First-principles data

* rhombohedral LaAlO3 (space group R-3c), vanadium (V, which isn't a vacancy) on Al's site, net spin 0 μB at charge +2 and 1 μB at charge +1: HISS + one-dimensional multiphonon theory with HSE06 coupling (remark: the carrier changes its orbital on the way; depends on where the coupling is taken; such values missed their lab check badly, and real capture can be far faster) hole trapping cross-section at 300 K, direct multiphonon mechanism, trap charge +1 before capture 2.1e-20 cm²
* amorphous SnO2, reaction Sn-O + HBr → Sn-Br + H-O of one molecule with one Sn-O bond, at one 2.06 Å bond picked as typical, with the attacked Sn bonded to 5 O, and the leaving O to 3 Sn at angles of 119° and 131° to the bond: PBE0-D3(BJ) on r2SCAN+rVV10 geometries (remark: a learned potential made the glass; the molecule falls apart with no barrier) calculated supercell band gap at Γ in the product state 2.51 eV
* clean Si(100)-p(2×2) surface with asymmetric dimers, Cl atom (bonded to Mo) of intact adsorbed MoCl5, surface coverage 0.85 nm⁻²: r2SCAN ΔSCF on r2SCAN+rVV10 geometries (remark: not checked against measurements; may be in another magnetic state; at best metastable, as a reacted form is lower) Cl 2p3/2 binding-energy shift excluding final-state relaxation, relative to Cl bound to H in gaseous HCl 0.01 eV
* Pt₂Al₃ (space group P-3m1), freestanding 2.08-nm-thick (0001)-oriented thin film, 20-atomic-layer slab, Al-terminated on both sides, unrelaxed spacing of 0.97 Å to the subsurface Pt layer: r²SCAN (remark: this method missed its lab check on elements' work functions) work function 4.32 eV
* MgCl₂(10-14) facet, reaction Mg* + 2 Cl* + 2 CH3COOH(g) → Mg vacancy + Mg(CH3COO)2(g) + 2 HCl(g) at a top Mg atom (originally bonded to 5 Cl), A = 1.56 nm² per surface cell: HSE06-D3(BJ)//r2SCAN+rVV10 (remark: r2SCAN+rVV10 missed its lab check on which materials etch) ΔE_rxn per atom removed (overall reaction) 3.06 eV
* Ge4Se3S (space group P-1), Ga on Ge's site, an ordered alloy, on the 2i site with 1 S + 2 Se neighbours at a mean 2.53 Å: r2SCAN+rVV10 with HSE06 band edges (remark: a charge may not be stable; this method missed its lab check on levels) zero-phonon line for electron capture in charge state 0 0.98 eV
* short-circuited HfN(111)/Al₀.₇₅Y₀.₂₅N(0001)/HfN(111) capacitor with a wurtzite film and Hf-terminated electrodes, 8 cation layers, cation-ordered alloy with the minority species in zigzag chains, rocksalt-structured HfN strained into lattice match with the film, sharp-interface monodomain model, layers indexed from the interface at the tail of P: r2SCAN+rVV10 (remark: not checked against measurements) layer-averaged cation Bader charge (cation layer 1) 2.26 e, layer-averaged cation Bader charge (cation layer 2) 2.27 e, layer-averaged cation Bader charge (cation layer 3) 2.28 e, layer-averaged cation Bader charge (cation layer 4) 2.28 e, layer-averaged cation Bader charge (cation layer 5) 2.28 e, layer-averaged cation Bader charge (cation layer 6) 2.28 e
* In₀.₅Ga₀.₅P(001)-(2×2):H, band of the umbrella of CH3 bonded to Zn (one mode per cell) at the reacting site after the step Zn(CH3)2(g) + H* → ZnCH3* + CH4(g) (at a surface P atom; with one H on each dimer), A_cell = 1.3 nm²: GGA-PBEsol (remark: not checked against measurements; the product may have lower forms; rough, from few k-points) infrared band strength per cell, summed over the two in-plane axes 1.4 km/mol
* hydroxylated anatase TiO₂(001) slab with 4.7 terminally bound OH per nm² of surface, C atom (bonded to 2 H, O and C) of intact adsorbed EtOH, surface coverage 0.78 nm⁻²: HSE06 ΔSCF on r2SCAN+rVV10 geometries (remark: the real surface's full reconstruction is left out) BE(C 1s) relative to E_vac of the surface prior to adsorption (single-line experimental calibration) 292.41 eV
* bare Al(111), ordered monolayer of the carboxylic acid C19H38O2 (R-COOH → RCOO* + ½ H2, R = octadecyl), 4.15 molecules per nm², 2 per cell: BEEF-vdW on rev-vdW-DF2 geometries (remark: not checked against measurements) work function Φ of the uncoated substrate 4.27 eV
* diamond (carbon), Be_C, charge state +1, 3 unpaired electrons: PBEsol (partly with r2SCAN force constants) + T-matrix (remark: not checked against measurements; leaves out scattering by the defect's spin or reorientation; from a small supercell, whose images affect the defect strongly) ν_res, lowest resonant scattering frequency of phonons, sharp or broad, from phase shifts 28 THz
* *HCN → *CH + *N on the Al/Ru-terminated RuAl(110) facet: optB88-vdW//rev-vdW-DF2 (remark: not checked against measurements) reaction energy with each species adsorbed separately -0.34 eV
* zinc-blende ZnS(110) with one H₂S per top-layer Zn, one third dissociated into SH and H, etch step *Zn + *SH + HF(g) + HF(g) → *Zn-F + HF(g) + H2S(g) (HF turning SH into H2S, with a second HF as the proton's relay), A = 1.22 nm² per surface cell: RPBE//r2SCAN+rVV10 (remark: not checked against measurements; the reference surface relaxed to a lower form) total adsorption energy of both molecules before reaction, negative if bound -0.44 eV, lowest reaction energy found among the sites, separated reactants to separated products -0.04 eV
* wurtzite AlN (space group P63mc), S on N's site next to a vacancy of Al, charge 0, spin 1, about Cs symmetry, nucleus: Al with 4 N at 1.88 to 1.89 Å, 1.89 Å from the atom with the most spin, mean of 2 alike: HSE (remark: the isotropic part lacks core polarization) ²⁷Al isotropic hyperfine coupling constant -12.8 MHz, ²⁷Al anisotropic hyperfine constant b (A∥ = a + 2b) 0.62 MHz
* gallia (Ga₂O₃) (space group C2/m), monoclinic β-Ga₂O₃ type, a > c > b, β = 104°, strained along the (010) normal with no transverse strain: GGA-PBEsol (remark: not checked against measurements; in r2SCAN an instability sets in before the peak) uniaxial-strain ideal strength σ_ideal at the first Cauchy stress maximum 32.2 GPa, engineering strain corresponding to the ideal tensile strength 21 %
* bare Au(111), reaction N2H4 → NH2* + NH2* (dissociative adsorption), 1.16 nm² cell: transition-state theory on rev-vdW-DF2//r2SCAN+rVV10 (remark: r2SCAN+rVV10 missed its lab check on barriers) log10 of the reaction rate per free site in s⁻¹ from the gas at 1 Torr and 100 °C -6.2, log10 of the reaction rate per free site in s⁻¹ from the gas at 1 Torr and 200 °C -4.5, log10 of the reaction rate per free site in s⁻¹ from the gas at 1 Torr and 300 °C -3.3, log10 of the reaction rate per free site in s⁻¹ from the gas at 1 Torr and 400 °C -2.4, log10(k/s⁻¹) from the adsorbed state at 100 °C -4.7, log10(k/s⁻¹) from the adsorbed state at 200 °C -1.1
* clean (111) surface of copper, O atom (bonded to C and P; one of 3 alike) of intact adsorbed PO(OMe)3, surface coverage 1.14 nm⁻²: r2SCAN on r2SCAN+rVV10 geometries Bader charge on O in the ground state -1.35 e, range (max − min) of O 1s shifts over like atoms in the initial-state approximation 0.13 eV
* bare Rh(111) following nitrogen adsorption, 5.4 × 10¹⁴ cm⁻² N added, A = 0.75 nm² per surface cell: r2SCAN+rVV10 (remark: from a provisional projection; r2SCAN+rVV10's magnetism here may be an artefact) mean N-Rh ICOHP (added N bonded to 3 Rh, in an hcp hollow) -5.02 eV, mean N-Rh bond order ICOBI (added N bonded to 3 Rh, in an hcp hollow) 0.77
* bare amorphous HfO₂, recoil ejection of Hf from the surface, individual trajectory of hafnium recoiling perpendicularly outward from 1.85 Å below the slab's highest atom, initial kinetic energy 19.41 eV, 5 Hf–O bonds to the surface, 0 K, 1.19 nm² cell: r2SCAN molecular dynamics (remark: may be off, as the trajectory didn't conserve energy well; a learned potential made the glass) net potential-energy increase ΔEp after 136.15 fs 13.26 eV, net potential-energy increase ΔEp after 196.42 fs 13.14 eV, net potential-energy increase ΔEp after 253.88 fs 13.46 eV
* first transition state in the aqueous cleavage of the Si-O bond of SiF3-OAl(OH)2(H2O) (a cluster model of a silicate of Al) by water, 3 further explicit waters, in pure water, associative path; at this point: Si-O forms and H transfer: ωB97M-V/SMD//B3LYP-D4 Si-O Wiberg bond order (bond to the leaving group) 0.80, IAO charge on the central Si atom 2.00 e, net atomic charge of the leaving O from IAO population analysis -1.08 e, Si-O Wiberg bond order (forming bond) 0.47
* octafluorocyclobutane adsorbed on bare InP(110), molecular adsorption, coverage 0.68 nm⁻²: HSE06-D3//r2SCAN+rVV10 (remark: the same calculation in r2SCAN+rVV10 missed its lab check) electronic adsorption energy ΔE_ads, exothermic negative -0.38 eV
* reaction in water in which HF, acting with H₃PO₄, cleaves the Si–O bond of a Si(OSiH₃)(OH)₂-OH cluster used to model SiO₂, explicit solvation by 3 extra waters, 1 molar etchant in preassociated form, associative channel: ωB97M-V/SMD//B3LYP-D4 (remark: this method missed its lab check) ΔG of the reactant complex vs. separated reactants (25 °C) 26.0 kJ mol⁻¹, relative Gibbs energy of TS1 (Si-F bond forming and H transfer, 25 °C, separated reactants taken as zero) 56.5 kJ mol⁻¹, G(first intermediate, adduct) − G(separated reactants) at 25 °C 33.9 kJ mol⁻¹, Gibbs free energy of the second transition state (H transfer) relative to the separated reactants at 25 °C 39.1 kJ mol⁻¹, ΔG(IM2) relative to isolated reactants (adduct, T = 25 °C) 31.8 kJ mol⁻¹, free energy of the third transition state (Si-O bond breaking) with respect to the isolated reactants at 25 °C 46.1 kJ mol⁻¹
* amorphous HfF₄, reaction Hf(Me2amd)3* + F* → Hf vacancy + HfF(Me2amd)3(g) (Me2amd = N,N'-dimethylacetamidinate) at a top Hf atom (originally bonded to 6 F), A = 1.39 nm² per surface cell: r2SCAN+rVV10 (remark: not checked against measurements; a state may be metastable; one site of one small amorphous model) etch product desorption energy 3.05 eV
* one Ir atom replacing one Al atom 1.1 Å under the Al-terminated (110) face of Al₃Ti: RPBE on rescaled rev-vdW-DF2 geometries (remark: the same calculation in rev-vdW-DF2 missed its lab check on pure metals) Ir-for-Al substitution energy vs. solid iridium and aluminum -0.55 eV, impurity segregation energy, E(this site) − E(same site type 4.0 Å deep) -0.73 eV
* first TS of the aqueous GeH(SiH₃)₂-OH + H₃PO₄ reaction (Ge-O bond breaking, cluster model of SiGe), 3 further explicit waters, etchant at 1 mol/L, associative path; at this point: Ge-O forms and H transfer: ωB97M-V/SMD//B3LYP-D4 Ge-O Wiberg bond order (bond to the leaving group) 0.53, IAO charge on the central Ge atom 0.45 e, net atomic charge of the leaving O from IAO population analysis -0.79 e, Ge-O Wiberg bond order (forming bond) 0.17
* tungsten monocarbide (WC) (space group P-6m2), WC structure, uniaxial tensile stress along [0001] superimposed on a constant 8 GPa hydrostatic pressure, stress and strain measured from the pressurized state: r²SCAN (remark: not checked against measurements; approximate; only a few wavevectors were tested) true stress at the onset of the first instability (soft phonon mode) 90.8 GPa, engineering strain at which the crystal first becomes unstable in tension 13.1 %
* Ti₂AlC (space group P6₃/mmc), vacancy-mediated migration of niobium, replacing aluminum, with an aluminum-site vacancy as its partner: RPBE on r2SCAN geometries (remark: not checked against measurements) solute–vacancy binding enthalpy at 0 K (positive when the pair is bound) 0.07 eV
* amorphous indium gallium zinc oxide with an atomic ratio of In:Ga:Zn = 1:1:2, O atom (bonded to 2 Ga and 1 Zn; 2.83 Å from the defect) at interstitial H (charge -1; as H on metal; nearest metals Zn at 1.6 Å, Zn at 1.9 Å, Ga at 2.5 Å, Zn at 2.6 Å and Ga at 3.0 Å): r²SCAN (remark: not checked against measurements; a learned potential made the glass; usually not the lowest form at this charge; without the cell's charged background, about 0.2 eV higher per unit of positive charge; with the core hole its sign may differ) initial-state ΔBE(O 1s) vs. the O mean in the defect-free film 0.19 eV, O 1s BE shift (initial state only, same atom, defective minus pristine) -0.17 eV
* Ca and Ti co-doped wurtzite Al₀.₆₇Sc₀.₃₃N (8.33% and 8.33% of cation sites, respectively), zero pressure, one Al₂₄Sc₁₆Ti₄Ca₄N₄₈ SQS, single-domain state: HSE (remark: not checked against measurements; functionals disagree widely) e33 2.86 C m⁻²
* zinc-blende gallium(III) phosphide (space group F-43m), Ag_Ga, μ_tot(q = 0) = 2 μB, μ_tot(q = -1) = 1 μB: r²SCAN (remark: the spin is unsure; from an extrapolated curve; such barriers missed their lab check, and real ones can be far lower) classical barrier for hole capture at charge state -1 (configuration-coordinate diagram) 0.19 eV
* magnesia (MgO) (space group Fm-3m), Na_Mg–Li_Mg center, charge -1, spin 1/2, about Cs symmetry, nucleus: Na with 6 O at 2.20 to 2.26 Å, part of the defect, 2.26 Å from the atom with the most spin: PBEsol on HSE06 geometries (remark: HSE06, which gave the structure, may spread the hole too far) ²³Na NQCC 1.08 MHz, spin-up minus spin-down electron count in the atom's Voronoi cell 0.001 electrons
* reaction MoH2(Cp)* → MoH(Cp)* + H* on Mo/Si-terminated tetragonal MoSi2(110): r2SCAN+rVV10//rev-vdW-DF2 (remark: this method puts whole depositions too far uphill) reaction energy with each species adsorbed separately -0.10 eV